Calculated properties

## AlCl3 adsorbed on H-terminated Si(100)-(2×1) with one H per dimer atom, coverage 0.85 per nm², intact
rev-vdW-DF2//r²SCAN+rVV10 results
remark: not checked against measurements; counts from the monomer, though the vapour can be largely dimers
adsorption energy, defined as E(adsorbate/surface) − E(surface) − E(free adsorbate): -0.69 eV

## atomic N adsorbed on α-cristobalite SiO2(101) with 4.9 Si-CH3 per nm², coverage 0.61 per nm²
RPBE-D3//r²SCAN+rVV10 results
remark: not checked against measurements; at best metastable, as a reacted form is lower in r2SCAN+rVV10
adsorption energy, defined as E(adsorbate/surface) − E(surface) − E(free adsorbate): -0.08 eV
adsorption energy using one-half the total energy of free N2 as the zero: 4.97 eV